Computed values

Compound	Symmetry	Case	Method	Net spin on the atom (in its Voronoi cell) [electrons]
4H-SiC	P63mc	Mg on Si's site next to Si on C's site, 4H polytype, charge -1, spin 1/2, on the quasi-cubic site of C and the quasi-cubic site of Si, about C3v symmetry, nucleus: C with 4 Si at 1.92 to 1.95 Å and 1 Mg at 2.41 Å, 4.82 Å from the atom with the most spin	r2SCAN on HSE06 geometries	0.005